Simulation summary

tetragonal Ag2BeSiTe4 (#82) / a photovoltaic cell's simulation (drift-diffusion, with HSE06's gap and AMSET on r²SCAN's bands) / power conversion efficiency under 638 nm laser illumination 38.6 % / fill factor (FF) under a 638 nm laser 82 % / J_sc/P_in (638 nm laser) 444 mA/W / open-circuit voltage under 638 nm laser illumination 1.07 V
monoclinic BaSiP2 (#15) / a photovoltaic cell's simulation (drift-diffusion, with HSE06's gap and AMSET on r²SCAN's bands) / power conversion efficiency under 638 nm laser illumination 10.7 % / fill factor (FF) under a 638 nm laser 53 % / J_sc/P_in (638 nm laser) 242 mA/W / open-circuit voltage under 638 nm laser illumination 0.84 V
monoclinic Bi2InSe4I (#12) / a photovoltaic cell's simulation (drift-diffusion, with HSE06's gap and AMSET on r²SCAN's bands) / power conversion efficiency under 638 nm laser illumination 23.1 % / fill factor (FF) under a 638 nm laser 74 % / J_sc/P_in (638 nm laser) 375 mA/W / open-circuit voltage under 638 nm laser illumination 0.83 V
orthorhombic ZnSb2O5 (#61) / a photovoltaic cell's simulation (drift-diffusion, with HSE06's gap and AMSET on r²SCAN's bands) / power conversion efficiency under 638 nm laser illumination 0.00 %
orthorhombic Mg2ZnP2 (#73), light: 638, lifetime: 1, gap: HSE06, bands: semilocal / a photovoltaic cell's simulation (drift-diffusion, with HSE06's gap and AMSET on r²SCAN's bands) / power conversion efficiency under 638 nm laser illumination 2.4 % / open-circuit voltage under 638 nm laser illumination 1.24 V / J_sc/P_in (638 nm laser) 36 mA/W / fill factor (FF) under a 638 nm laser 54 %
Cu2InAlSe4 (I-4) / a photovoltaic cell's simulation (drift-diffusion, with HSE06's gap and AMSET on r²SCAN's bands) / power conversion efficiency under 638 nm laser illumination 44.3 % / fill factor (FF) under a 638 nm laser 83 % / J_sc/P_in (638 nm laser) 502 mA/W / open-circuit voltage under 638 nm laser illumination 1.07 V
monoclinic YSb3Te6 (#11) / a photovoltaic cell's simulation (drift-diffusion, with HSE06's gap and AMSET on r²SCAN's bands) / power conversion efficiency under 638 nm laser illumination 4.43 % / fill factor (FF) under a 638 nm laser 51 % / J_sc/P_in (638 nm laser) 514 mA/W / open-circuit voltage under 638 nm laser illumination 0.17 V
orthorhombic Bi3In2Se7I (#62), light: 638, lifetime: 1, gap: HSE06, bands: semilocal, shift: 0.39 / a photovoltaic cell's simulation (drift-diffusion from r²SCAN+rVV10 and HSE06, with an input set by hand) (remark: with an input set by hand) / power conversion efficiency under 638 nm laser illumination 10.7 % / open-circuit voltage under 638 nm laser illumination 1.23 V / J_sc/P_in (638 nm laser) 145 mA/W / fill factor (FF) under a 638 nm laser 60 %
TlYTe4 (P4/nbm), light: 638, lifetime: 1, gap: G0W0, bands: semilocal / a photovoltaic cell's simulation (drift-diffusion, with G0W0's gap and AMSET on r²SCAN's bands) / power conversion efficiency under 638 nm laser illumination 6.99 % / open-circuit voltage under 638 nm laser illumination 0.27 V / J_sc/P_in (638 nm laser) 424 mA/W / fill factor (FF) under a 638 nm laser 61 %
rhombohedral YIn3S6 (#146) / a photovoltaic cell's simulation (drift-diffusion, with HSE06's gap and AMSET on r²SCAN's bands) / power conversion efficiency under 638 nm laser illumination 0.00 %